Computed values

[LDA] CaCoNiSn2 (space group I-4m2, no. 119): C13 = 83.22 GPa, C33 = 135.6 GPa, C44 = 15.25 GPa, largest atomic spin magnetic moment = 0.471 μ_B, magnetocrystalline anisotropy per atom (positive favours an easy axis over an easy plane) = 0.011 meV per atom, E_MCA/V (easy axis positive) = 0.094 MJ/m³
[LDA] Cs2InH5 (space group P4/mmm): C13 = 13.29 GPa, C33 = 57.92 GPa, C44 = 20.27 GPa, Hill-averaged Poisson ratio = 0.211, longitudinal wave speed cL in a polycrystal = 3.132 km/s, transverse sound velocity vt of the polycrystalline aggregate = 1.897 km/s
[rVV10] Mn2Ir4InAl (space group P4/mmm, no. 123): C13 = 186.7 GPa, C33 = 234.5 GPa, C44 = 124.6 GPa, largest atomic spin magnetic moment = 3.757 μ_B, μ_orb of the most magnetic element = 0.119 μ_B, Hill-averaged Poisson ratio = 0.339
[HSE] TiNiGe (space group P-6m2, no. 187): C13 = 108.1 GPa, C33 = 226.0 GPa, C44 = 78.00 GPa, Hill-averaged Poisson ratio = 0.290, longitudinal wave speed cL in a polycrystal = 6.230 km/s, transverse sound velocity vt of the polycrystalline aggregate = 3.388 km/s
[GGA-PBEsol] Be2CuScTe4 (space group I-42m, no. 121), keeping the Be2CuGaTe4 lattice: C13 = 66.38 GPa, C33 = 91.90 GPa, C44 = 6.73 GPa, Hill-averaged Poisson ratio = 0.433, longitudinal wave speed cL in a polycrystal = 3.882 km/s, transverse sound velocity vt of the polycrystalline aggregate = 1.331 km/s
[LDA] MnFe3Ga4 (space group P4/mmm, no. 123): C13 = 172.4 GPa, C33 = 271.1 GPa, C44 = 138.0 GPa, largest atomic spin magnetic moment = 2.015 μ_B, magnetocrystalline anisotropy per atom (positive favours an easy axis over an easy plane) = 0.040 meV per atom, E_MCA/V (easy axis positive) = 0.563 MJ/m³
[GGA-PBEsol] InB4PSb4 (space group I-4, no. 82): C13 = 57.67 GPa, C33 = 173.4 GPa, C44 = 81.00 GPa, Hill-averaged Poisson ratio = 0.209, Vickers hardness (empirical model) = 10.31 GPa, longitudinal wave speed cL in a polycrystal = 5.572 km/s
[r²SCAN] MgNiGa (space group I4mm, no. 107), keeping the MgPdGa lattice: C13 = 32.19 GPa, C33 = 75.05 GPa, C44 = 52.88 GPa, Hill-averaged Poisson ratio = 0.252
[r²SCAN] Ge2MgSSe2 (space group P-3m1, no. 164): C13 = 42.04 GPa, C33 = 109.5 GPa, C44 = 48.64 GPa, Hill-averaged Poisson ratio = 0.235, longitudinal wave speed cL in a polycrystal = 5.082 km/s, transverse sound velocity vt of the polycrystalline aggregate = 2.990 km/s
[LDA] Mg2InN (space group R-3m): C13 = 18.72 GPa, C33 = 114.6 GPa, C44 = 15.43 GPa, Hill-averaged Poisson ratio = 0.275, longitudinal wave speed cL in a polycrystal = 5.180 km/s, transverse sound velocity vt of the polycrystalline aggregate = 2.887 km/s
[r²SCAN] Li2AlBSe4 (space group I-4, no. 82): C13 = 42.18 GPa, C33 = 61.70 GPa, C44 = 37.58 GPa, Hill-averaged Poisson ratio = 0.287, longitudinal wave speed cL in a polycrystal = 4.649 km/s, transverse sound velocity vt of the polycrystalline aggregate = 2.540 km/s
[GGA-PBEsol] BaPb3O4 (space group P-62c, no. 190): C13 = 16.18 GPa, C33 = 102.8 GPa, C44 = 24.73 GPa, Hill-averaged Poisson ratio = 0.284, longitudinal wave speed cL in a polycrystal = 2.560 km/s, transverse sound velocity vt of the polycrystalline aggregate = 1.405 km/s
[r²SCAN+D3(BJ)] C5P4 (space group R3c, no. 161): C13 = 2.82 GPa, C33 = 16.88 GPa, C44 = 4.89 GPa, Hill-averaged Poisson ratio = 0.256
[GGA-PBEsol] MgSc2O (space group R-3m): C13 = 37.62 GPa, C33 = 150.4 GPa, C44 = 30.08 GPa, Hill-averaged Poisson ratio = 0.278, longitudinal wave speed cL in a polycrystal = 6.530 km/s, transverse sound velocity vt of the polycrystalline aggregate = 3.622 km/s
[r²SCAN] Ti2MoAl (space group P4/mmm): C13 = 97.00 GPa, C33 = 216.2 GPa, C44 = 55.17 GPa, Hill-averaged Poisson ratio = 0.311, longitudinal wave speed cL in a polycrystal = 6.352 km/s, transverse sound velocity vt of the polycrystalline aggregate = 3.328 km/s
[r²SCAN+rVV10] Ba2SBr2 (space group R-3m): C13 = 12.46 GPa, C33 = 19.66 GPa, C44 = 7.45 GPa, Hill-averaged Poisson ratio = 0.295
[GGA-PBEsol] TaRuGe (space group P-6m2, no. 187): C13 = 107.0 GPa, C33 = 423.9 GPa, C44 = 69.58 GPa, Hill-averaged Poisson ratio = 0.324, longitudinal wave speed cL in a polycrystal = 5.300 km/s, transverse sound velocity vt of the polycrystalline aggregate = 2.702 km/s
[HSE] Pd2CoIn (space group P4/mmm): C13 = 117.0 GPa, C33 = 191.2 GPa, C44 = 71.61 GPa, largest atomic spin magnetic moment = 2.004 μ_B, Hill-averaged Poisson ratio = 0.321, longitudinal wave speed cL in a polycrystal = 4.567 km/s
[GGA-PBEsol] ZrCdAl2 (space group P4/mmm, no. 123): C13 = 58.44 GPa, C33 = 188.6 GPa, C44 = 68.76 GPa, Hill-averaged Poisson ratio = 0.229, longitudinal wave speed cL in a polycrystal = 5.765 km/s, transverse sound velocity vt of the polycrystalline aggregate = 3.417 km/s
[GGA-PBEsol] MnFeF6 (space group R-3, no. 148) (remark: not the ground state): C13 = 7.46 GPa, C33 = 75.82 GPa, C44 = 19.78 GPa, largest atomic spin magnetic moment = 3.630 μ_B, Hill-averaged Poisson ratio = -0.068, longitudinal wave speed cL in a polycrystal = 3.686 km/s
[LDA] ZnTiF6 (space group P-31c, no. 163): C13 = 61.96 GPa, C33 = 138.9 GPa, C44 = 51.73 GPa, Hill-averaged Poisson ratio = 0.300, longitudinal wave speed cL in a polycrystal = 5.437 km/s, transverse sound velocity vt of the polycrystalline aggregate = 2.905 km/s
[r²SCAN] PdAuIn2 (space group P-3m1, no. 164): C13 = 75.26 GPa, C33 = 180.2 GPa, C44 = 33.70 GPa, Hill-averaged Poisson ratio = 0.426
[HSE] MgNi6Ga (space group P4/mmm, no. 123): C13 = 130.4 GPa, C33 = 205.1 GPa, C44 = 114.8 GPa, largest atomic spin magnetic moment = 0.628 μ_B, Hill-averaged Poisson ratio = 0.307, longitudinal wave speed cL in a polycrystal = 5.518 km/s
[GGA-PBEsol] Ca3Al2O6 (space group I4/mmm, no. 139): C13 = 64.25 GPa, C33 = 266.9 GPa, C44 = 74.74 GPa, Hill-averaged Poisson ratio = 0.278